(111) cleavage with As replacing Cu atoms at the fracture plane in Cu (space group Fm-3m, No. 225) (4.52 As atoms/nm² (1 per 4 primitive surface cells), charge-neutral supercell, cleaved between atomic layers 2.06 Å apart) was studied in r2SCAN (remark: not checked against measurements), where its relaxed work of separation (both faces together) equals 2.22 J/m².
Cleavage on the (211) plane of ZrC (space group Fm-3m) (a cut that shares one atomic plane's atoms between the two sides, with C outermost on one side and Zr on the other) was studied in r2SCAN (remark: not checked against measurements; may depend on the slab's thickness; a molecule has left the face, so the crystal has begun to decompose; r2SCAN probably overstates the clean faces' magnetism), where its relaxed work of separation (both faces together, in the 1×1 cell) equals 5.62 J/m².
Within r2SCAN+rVV10 on r2SCAN geometries, cleavage on the (110) plane of ZnSe (space group F-43m) (cut between atomic planes 2.00 Å apart, with Zn and Se outermost on both sides) (remark: not checked against measurements) is found to have a relaxed work of separation (both faces together, in the 1×1 cell) of 1.10 J/m², a rigid work of separation (both faces together, unrelaxed) of 1.851 J/m² and a peak traction (in rigid separation, estimated at r2SCAN's peak opening) of 11.9 GPa.
Within r2SCAN, mode I cleavage on (210) in RuAl (space group Pm-3m, No. 221) (cleaved between atomic layers 0.67 Å apart, one surface Ru-terminated and the other Al-terminated) (remark: not checked against measurements; r2SCAN probably overstates the clean faces' magnetism) is found to have a relaxed work of separation (both faces together, in the 1×1 cell) of 5.38 J/m², a rigid work of separation (both faces together, unrelaxed) of 5.71 J/m², a peak traction (in rigid separation) of 36.0 GPa, an opening at the peak traction of 0.6 Å and a rigid work of separation per broken bond of 0.51 eV.
Within r2SCAN, (111) cleavage with Re replacing Al atoms at the fracture plane in Al (space group Fm-3m, No. 225) (3.63 Re atoms/nm² (1 per 4 primitive surface cells), charge-neutral supercell, cleaved between atomic layers 2.30 Å apart) (remark: not checked against measurements) is found to have a relaxed work of separation (both faces together) of 2.26 J/m².
Within PBEsol on rescaled r2SCAN geometries, mode I cleavage on (110) in Si (space group Fd-3m, No. 227) (split where the atomic layer spacing is 1.92 Å) (remark: not checked against measurements) is found to have a relaxed work of separation (both faces together, in the 1×1 cell) of 3.22 J/m², a rigid work of separation (both faces together, unrelaxed) of 3.89 J/m² and a peak traction (in rigid separation, estimated at r2SCAN's peak opening) of 24.4 GPa.
Mode I cleavage on (111) in Ir (space group Fm-3m, No. 225) (split where the atomic layer spacing is 2.22 Å) was studied in r2SCAN+rVV10 on r2SCAN geometries (remark: not checked against measurements), where its relaxed work of separation (both faces together, in the 1×1 cell) equals 5.90 J/m², its rigid work of separation (both faces together, unrelaxed) equals 6.00 J/m² and its peak traction (in rigid separation, estimated at r2SCAN's peak opening) equals 45.4 GPa.
Within r2SCAN+rVV10 on r2SCAN geometries, mode I cleavage on (311) in CaF2 (space group Fm-3m, No. 225) (fluorite, corrugated cut, interlock depth 0.82 Å, F termination on both faces) (remark: not checked against measurements) is found to have a relaxed work of separation (both faces together, in the 1×1 cell) of 1.952 J/m².
Within r2SCAN+rVV10 on r2SCAN geometries, cleavage on the (100) plane of CoSi2 (space group Fm-3m) (fluorite-type structure, with a stepped cut in a cell of 5.31 × 5.31 Å) (remark: not checked against measurements; r2SCAN probably overstates the clean faces' magnetism) is found to have a relaxed work of separation (both faces together, for the lowest structure found in r2SCAN) of 5.45 J/m².
Within PBEsol, (0001) cleavage with Cu replacing Co atoms at the fracture plane in Co (space group P63/mmc, No. 194) (4.78 Cu atoms/nm² (1 per 4 primitive surface cells), charge-neutral supercell, cleaved between atomic layers 1.98 Å apart) (remark: not checked against measurements) is found to have a relaxed work of separation (both faces together) of 4.75 J/m².
Within PBEsol on rescaled r2SCAN geometries, mode I cleavage on (001) in MoSi2 (space group I4/mmm, No. 139) (C11b structure, cleaved between layers 1.33 Å apart, both surfaces Si-terminated) (remark: not checked against measurements) is found to have a relaxed work of separation (both faces together, in the 1×1 cell) of 5.27 J/m², a rigid work of separation (both faces together, unrelaxed) of 5.36 J/m² and a peak traction (in rigid separation, estimated at r2SCAN's peak opening) of 36.1 GPa.
Cleavage on the (210) plane of MgO (space group Fm-3m) (cut between atomic planes 0.94 Å apart, with Mg and O outermost on both sides, reconstructed in a cell of 4.20 × 9.38 Å) was studied in PBEsol on rescaled r2SCAN geometries (remark: not checked against measurements), where its relaxed work of separation (both faces together, for the lowest structure found in r2SCAN) equals 3.03 J/m².
Within r2SCAN+rVV10 on r2SCAN geometries, mode I cleavage on (01-12) in Ru (space group P63/mmc, No. 194) (split where the atomic layer spacing is 0.53 Å) (remark: not checked against measurements) is found to have a relaxed work of separation (both faces together, in the 1×1 cell) of 7.52 J/m², a rigid work of separation (both faces together, unrelaxed) of 7.89 J/m² and a peak traction (in rigid separation, estimated at r2SCAN's peak opening) of 45.4 GPa.
Within r2SCAN+rVV10 on r2SCAN geometries, mode I cleavage on (110) in BaF2 (space group Fm-3m, No. 225) (fluorite-type structure, with a stepped cut in a cell of 4.38 × 12.39 Å) (remark: not checked against measurements) is found to have a relaxed work of separation (both faces together, for the lowest structure found in r2SCAN) of 1.111 J/m².
Mode I cleavage on (100) in In (space group I4/mmm, No. 139) (body-centred tetragonal structure, cut between atomic planes 1.61 Å apart) was studied in PBEsol on rescaled r2SCAN geometries (remark: not checked against measurements; in r2SCAN the structure is unstable, or nearly so, even before it's strained), where its relaxed work of separation (both faces together, in the 1×1 cell) equals 0.946 J/m², its rigid work of separation (both faces together, unrelaxed) equals 0.983 J/m² and its peak traction (in rigid separation, estimated at r2SCAN's peak opening) equals 4.99 GPa.
Within RPBE on rescaled r2SCAN geometries, cleavage on the (111) plane of TiN (space group Fm-3m) (cut between atomic planes 1.22 Å apart, with N outermost on one side and Ti on the other) (remark: not checked against measurements) is found to have a relaxed work of separation (both faces together, in the 1×1 cell) of 5.97 J/m², a rigid work of separation (both faces together, unrelaxed) of 8.98 J/m² and a peak traction (in rigid separation, estimated at r2SCAN's peak opening) of 58.7 GPa.
(111) cleavage with As replacing Rh atoms at the fracture plane in Rh (space group Fm-3m, No. 225) (4.0 As atoms/nm² (1 per 4 primitive surface cells), charge-neutral supercell, cleaved between atomic layers 2.19 Å apart) was studied in r2SCAN+rVV10 on r2SCAN geometries (remark: not checked against measurements), where its relaxed work of separation (both faces together) equals 4.44 J/m².
Within RPBE on rescaled r2SCAN geometries, mode I cleavage on (10-10) in WC (space group P-6m2, No. 187) (structure type: WC, bulk layer spacing at the cut: 1.68 Å, terminations of the two faces: C/W) (remark: not checked against measurements) is found to have a relaxed work of separation (both faces together, in the 1×1 cell) of 6.26 J/m², a rigid work of separation (both faces together, unrelaxed) of 7.48 J/m² and a peak traction (in rigid separation, estimated at r2SCAN's peak opening) of 61.4 GPa.
Mode I cleavage on (111) in CdTe (space group F-43m, No. 216) (cleaved between atomic layers 2.84 Å apart, one surface Cd-terminated and the other Te-terminated) was studied in PBEsol on rescaled r2SCAN geometries (remark: not checked against measurements; may be of another magnetic state; may depend on the slab's thickness), where its relaxed work of separation (both faces together, in the 1×1 cell) equals 1.326 J/m² and its rigid work of separation (both faces together, unrelaxed) equals 1.501 J/m².
Mode I cleavage on (100) in AuAl2 (space group Fm-3m, No. 225) (CaF2-type, cut across a 1.50 Å interplanar gap to give one Al- and one Au-terminated surface) was studied in r2SCAN (remark: not checked against measurements), where its relaxed work of separation (both faces together, in the 1×1 cell) equals 3.35 J/m², its rigid work of separation (both faces together, unrelaxed) equals 3.45 J/m², its peak traction (in rigid separation) equals 20.4 GPa, its opening at the peak traction equals 0.7 Å and its rigid work of separation per broken bond equals 0.65 eV.
Cleavage on the (001) plane of NiSi (space group Pnma) (MnP-type structure, axes b < a < c, cut between atomic planes 0.93 Å apart, with Si outermost on both sides) was studied in PBEsol on rescaled r2SCAN geometries (remark: not checked against measurements), where its relaxed work of separation (both faces together, in the 1×1 cell) equals 4.29 J/m², its rigid work of separation (both faces together, unrelaxed) equals 4.53 J/m² and its peak traction (in rigid separation, estimated at r2SCAN's peak opening) equals 30.9 GPa.
Cleavage on the (110) plane of Nb (space group Im-3m) (cut between atomic planes 2.34 Å apart) was studied in RPBE on rescaled r2SCAN geometries (remark: not checked against measurements), where its relaxed work of separation (both faces together, in the 1×1 cell) equals 3.88 J/m², its rigid work of separation (both faces together, unrelaxed) equals 3.98 J/m² and its peak traction (in rigid separation, estimated at r2SCAN's peak opening) equals 22.9 GPa.
Mode I cleavage on (111) in TiSi2 (space group Fddd, No. 70) (structure type C54, axis convention c > a > b, cut across a 0.28 Å interlayer gap, each face ending in Si atoms) was studied in PBEsol on rescaled r2SCAN geometries (remark: not checked against measurements), where its relaxed work of separation (both faces together, in the 1×1 cell) equals 3.79 J/m².